formula	space group	functional	calculated E_g^dir [eV]	experiment
TiZnSb2O6	Pc	r2SCAN+rVV10	2.71	-
BaTe3	P-421m	HSE06 hybrid DFT	1.59	-
Tl2GeS3	Cmc2_1	HSE06 hybrid DFT	2.06	-
VInO4	I4_1/a	HSE06 hybrid DFT	3.27	-
GeRuSiO6	P2_1/c	r2SCAN meta-GGA	0.65	-
MoSbO4	I41md	r2SCAN+U	0.81	-
VTe2	Pa-3	r2SCAN+rVV10	0.46	-
Sc2S3	R-3c	HSE06 hybrid DFT	2.81	Sc2S3 (Fddd): band gap = 2.8 eV